Simulation summary

delafossite CuInO2 (R-3m), Nb substituting for In, 1 in 7
functional: AM05
M_tot per cell: 0.000 Bohr magnetons
highest spin magnetic moment among all atomic sites: 0.000 Bohr magnetons

Y2CS(11-20) slab (P63/mmc, hexagonal), 3.7 Å film
functional: r²SCAN+rVV10
electron affinity (EA): 2.02 eV

Ca2RuRhO6 (C2/m, monoclinic)
functional: HSE06
calculated band gap E_g: 0.00 eV

V2CdBr6, freestanding sheet
functional: HSE06+SOC
IP: 6.48 eV

HfZr4Zn5 (P4/mmm), (110) surface, 7.0 Å film
functional: r²SCAN
workfunction: 4.17 eV

NaC4N3 (P-1, triclinic), B on the C site (site 2 of 4), 12.5% B
functional: r²SCAN+D4
remark: doubtful: the run may have ended in a false, metastable or unconverged electronic or spin state
M_tot per cell: 0.000 Bohr magnetons
highest spin magnetic moment among all atomic sites: 0.056 Bohr magnetons

La3B4(100) slab (Immm, orthorhombic), 4.8 Å film
functional: r²SCAN
surface energy per unit area: 1.41 J m-2

CdHgMg4S4Se2 (Pm, monoclinic)
functional: r²SCAN
E_f: -1.23 eV per atom

Ca2CuO3 (Immm), (100) surface, 9.7 Å film
functional: HSE06
remark: doubtful: it includes the strain energy of another functional's geometry
surface energy per unit area: 1.46 J m-2

MgZn2O3(10-10) slab (P-3m1, trigonal), 5.2 Å film
functional: r²SCAN
IP: 5.12 eV

Ca2La2Pd2CuAg (Cm, monoclinic)
functional: AM05
remark: doubtful: it includes the strain energy of another functional's geometry
E_f: -0.43 eV per atom

MgCoGe(100) slab (P4/nmm, tetragonal), 5.8 Å film
functional: r²SCAN
surface energy per unit area: 1.50 J m-2

W2TiMoSe8 (Pmm2, orthorhombic)
functional: r²SCAN+SOC
average DOS within approximately ±0.4 eV of the Fermi level: 0.292 states/eV per atom

Bi2PoSe2 (R3m), sheet, 2 layers
functional: TASK
average electron effective mass: 0.12 m_e

Ag3Cu5 (P4mm, tetragonal), Pd on the Ag site (site 2 of 3), 1 in 12
functional: PBEsol
ΔE_sub: -0.55 eV

Ag9Cu(110) slab (C2/m, monoclinic), 11.2 Å film
functional: r²SCAN+D3(BJ)-ATM
average DOS within approximately ±0.2 eV of the Fermi level: 0.293 states/eV per atom

SrMgZn2Ge2, (11-20) thin film, about 9 Å thick (on the ordered crystal's own axes), with In for the outermost Zn
functional: LDA
remark: doubtful
average DOS within approximately ±0.2 eV of the Fermi level: 0.443 states/eV per atom

Mg2Ag5Cu (Pbam, orthorhombic), Au on the Mg site, 1 in 8
functional: HSE06
average DOS within approximately ±0.4 eV of the Fermi level: 0.237 states/eV per atom

V4CrCo (P4/mmm, tetragonal), neutral Co-on-Cr antisite, 24-atom cell, from the pure elements
functional: PBEsol
E_f: -0.10 eV

ordered SnS0.2Se0.8(100) slab (C2/m, monoclinic), 12.1 Å film
functional: HSE12
remark: doubtful: the cells may differ in a second way, such as a distortion that only some of them made, so their differences needn't come from the stated change
calculated smallest valence-to-conduction band gap at the same k-point: 1.351 eV

Ga4TeSe3 (Pmn21)
functional: HSE06+D3(BJ)
calculated largest energy gap near the Fermi level: 1.556 eV
calculated E_gap (HOMO-LUMO): 1.556 eV

Mg2Zr6Co5Ru3 (Pm, monoclinic)
functional: PBEsol
E_f: -0.36 eV per atom

ordered Mg0.4Cd0.4Zn0.2S(100) slab (Imm2, orthorhombic), 4.0 Å film
functional: HSE06
calculated smallest valence-to-conduction band gap at the same k-point: 3.591 eV

NiCl2 (P63mc, hexagonal), freestanding sheet, 1 layer
functional: evGW0@r²SCAN
calculated band gap E_g: 7.22 eV
measured: bulk NiCl2 (phase not stated): band gap 4.7 eV (charge-transfer gap)